transition-state theory on rev-vdW-DF2 on r2SCAN+rVV10 geometries predicts that one H2O molecule in a-SiO2 (remark: the same calculation in r2SCAN+rVV10 missed its lab check on average over such films; a learned potential made the glass; may hold only below about 10^5 Pa; uncertain by an order of magnitude or more; a real film may be far more permeable; in some cells what the saddle joins is unconfirmed, or the barrier is only a lower bound for its path, or the gas only turns or shifts at the saddle, or one of the path's saddles is unconfirmed, so the barrier may be too low, or the top is approximate, as no saddle converged, or a lower path may be missing) has a log10 of the permeability in mol/(m s Pa) (dilute gas, 25 °C, median over 5 cells) of -20.5.